Computed values

Q: What does r2SCAN meta-GGA give for EuPdRuGe2 in I-4m2?
A: The calculated band gap is 0.0 eV.

Task: estimate the M06 result for GaAlSTeSe in P1 (P1 order with 71% unlike pairs).
Answer: calculated band gap 3.5 eV

Q: What does PBEsol+DMFT give for the barium strontium rhodium oxide BaSrRh2O6 in No. 156?
A: The calculated band gap is 0.0 eV.

Task: estimate the HISS result for MnFe8Pd2Ni in Pmm2 (+1.2% uniaxial strain along [001]).
Answer: calculated band gap 0.0 eV